zinc-blende gallium(III) arsenide (No. 216), interstitial Ti, charge +1, spin 3/2, about Td symmetry, nucleus: Ti with 4 Ga at 2.63 Å and 6 As at 2.85 Å, part of the defect and with the most spin
functional: r2SCAN on HSE06 geometries
net spin on the atom (in its Voronoi cell): 1.996 electrons

clean Ru(0001), band of the scissor of CH2 bonded to C and three Ru (2 modes per cell) at the reacting site after the step ZnEt* → Zn* + Et* (earlier: ZnEt2 dissociates at its bond to Et), 1.0 nm² per periodic cell
functional: r2SCAN+rVV10
remark: such values missed their lab check in r2SCAN+rVV10; the product may have lower forms
harmonic wavenumber (intensity-weighted mean): 1196 cm-1
harmonic wavenumber with D in place of H: 837 cm-1

interfacial Ta in the Ir(111)/N-TiN(111) coincidence interface (N-terminated TiN), solute coverage 1 atom per 1.02 nm², 16:13 coincidence cell, 13.9° rotation, TiN strained 0.8% and 0.8%
functional: RPBE
remark: the same calculation in r2SCAN missed its lab check; an idealized interface, with no sites tried inside the TiN
Rice-Wang change in the work of separation per solute atom (negative if embrittling) (solute on the Ir fracture surface): 0.27 eV

monoclinic hafnium dioxide (No. 14), pair made of a C substitutional on O and a Sc substitutional on Hf, charge 0, spin 1/2, on the O site with 3 Hf at a mean 2.08 Å, about C1 symmetry, nucleus: Hf with 6 O at 2.01 to 2.29 Å and 1 C at 2.49 Å, 2.49 Å from the atom with the most spin
functional: DFT-HSE06
remark: the isotropic part lacks core polarization
isotropic ¹⁷⁷Hf hyperfine coupling a: 82.3 MHz
axial ¹⁷⁷Hf hyperfine coupling b (A∥ = a + 2b): 6.85 MHz

amorphous indium zinc oxide with an atomic In:Zn ratio of 1:2, O atom (neighbours Zn at 2.03 Å (which has 4 O), Zn at 2.06 Å (4 O), Zn at 2.11 Å (5 O), In at 2.38 Å (6 O)), undefected host, quenched structure no. 1, broadening width 1 eV, energies corrected to reproduce the experimental peak in ZnO
functional: LAK with a full core hole on r2SCAN geometries
remark: not checked against measurements; a learned potential made the glass
peak cross-section of the O K-edge absorption (1st of 3 peaks): 1.17 Mb
peak cross-section of the O K-edge absorption (2nd of 3 peaks): 0.75 Mb
peak cross-section of the O K-edge absorption (3rd of 3 peaks): 0.36 Mb

trigonal Ni-Al compound Ni2Al3 (No. 164), interstitial N, most stable site, N next to 4 Al, host Ni displaced off the lattice sites, N taken from NH3 with release of H2
functional: DFT-r2SCAN
remark: not checked against measurements; the lowest interstitial has a host atom off its site, which may take a high barrier to reach; in the undisturbed crystal it would dissolve less, bind to vacancies more strongly and perhaps move faster
solution energy (without zero-point energy): 1.65 eV
solution energy (with zero-point energy): 1.22 eV

a 6-atom Au cluster on monolayer MoTe2, unreacted with the surface
functional: DFT-PBEsol
remark: the same calculation in r2SCAN+rVV10 missed its lab check; the flat form isn't level
energy of the heaped or upright form less the flat-lying form: -0.02 eV

flat-held layered hexagonal ZnO containing S substituents on 2.08% of anion sites, fully relaxed Zn48O47S supercell
functional: r2SCAN+rVV10
volume per cation site: 22.72 Å³
c/a ratio: 1.309

amorphous indium zinc oxide with an atomic In:Zn ratio of 1:1, Zn atom (bonded to 4 O; 2.74 Å from the defect) at an O vacancy (charge +2; the missing O was bonded to 2 In and 2 Zn; nearest metals In at 2.4 Å, In at 2.7 Å, Zn at 2.7 Å, Zn at 2.7 Å and Zn at 2.7 Å)
functional: LAK on r2SCAN geometries
remark: such values missed their lab check; a learned potential made the glass
quadrupole coupling C_Q of ⁶⁷Zn: 25.1 MHz

clean Rh(111), band of the symmetric C-H stretch of CH2 bonded to C and Rh (mixed with the antisymmetric C-H stretch of CH3 bonded to C; symmetric C-H stretch of CH3 bonded to C; one mode per cell) at the reacting site after the step ZnEt2 → ZnEt* + Et*, 1.0 nm² per periodic cell
functional: DFT-PBEsol
remark: not checked against measurements; the product may have lower forms
infrared intensity (per cell, field normal to the surface): 0.2 km/mol

F-bearing amorphous SiO2, rearranged, one impact of a neutral 35 eV Ar atom, incident along the normal, aimed at a point 0.1 Å from the highest atom, which is F, on a line that passes 0.10 Å from F 0.8 Å above the top and 1.02 Å from Si 0.4 Å below the top, slab at 0 K
functional: r2SCAN molecular dynamics
remark: not checked against measurements; the total energy wasn't well conserved; the slab is thin for this impact; one trajectory, not a mean; a learned potential made the glass
kinetic energy of the reflected Ar: 0.35 eV
share of its energy that the reflected Ar keeps: 1.0 %

Al2O3 on (0001)-oriented Al0.25Ga0.75N, Al atom (bonded to 1 O at 1.77 Å, 1 F at 1.79 Å and 2 N at 1.86 to 1.89 Å; bonded to the added F; 0.6 Å into the Al0.25Ga0.75N from the interface at the Ga face (0001) of Al0.25Ga0.75N) at an N vacancy with added F (charge 0; 0.6 Å into the Al0.25Ga0.75N from the interface at the Ga face (0001) of Al0.25Ga0.75N) in a stack
functional: DFT-HSE06
remark: one small model of the interface; the glass has partly ordered
intrinsic-atomic-orbital (IAO) charge of Al (ground state): 1.23 e

splitting of chemisorbed SiBrCH3 into adsorbed SiCH3 and a bromine adatom on Si-terminated Mo5Si3(110)
functional: harmonic transition-state theory on RPBE//rev-vdW-DF2
log10 of the forward rate constant in s⁻¹ (200 °C): 6.5
log10 of the forward rate constant in s⁻¹ (300 °C): 7.6
log10 of the forward rate constant in s⁻¹ (400 °C): 8.3
log10 of the backward rate constant in s⁻¹ (300 °C, per site at unit coverages): 3.9

Ti(HN(CH3)2)(N(CH3)2)Cp(NH) adsorbed on N/Ti-terminated TiN(100)
functional: rev-vdW-DF2
remark: some starts fell apart, so it may be short-lived
shortest bond from adsorbate Ti to surface N: 2.03 Å
shortest bond from adsorbate Ti to surface Ti: 2.83 Å
shortest bond from adsorbate N to surface Ti: 2.05 Å
longest Ti-N bond length within the adsorbate: 2.46 Å
longest C-N bond length within the adsorbate: 1.48 Å
longest C-C bond length within the adsorbate: 1.44 Å

wurtzite aluminium nitride, pair made of a Sc substitutional on Al and a N vacancy defect, charge -1, spin 1, about Cs symmetry, nucleus: Al with 4 N at 1.86 to 1.90 Å, 5.3 Å from the atom with the most spin, mean of 2 alike
functional: r2SCAN on HSE06 geometries
quadrupole coupling eQVzz/h of ²⁷Al: 2.20 MHz
net spin on the atom (in its Voronoi cell): 0.010 electrons

aqueous conversion of [Ca(C2HO4)(H2O)6]⁺ (dodecahedral, singlet, ligand bound by 2 carboxyl O, protonated at carboxyl O) to [Ca(C2HO4)(H2O)7]⁺ (dodecahedral, singlet, ligand bound by 1 carboxyl O, protonated at carboxyl O), balanced by liquid water; ligand, in any protonation state: oxalate
functional: r2SCAN-D4/SMD//B3LYP-D4 with no outer waters
remark: not checked against measurements
standard Gibbs energy change at 25 °C: 8.9 kJ/mol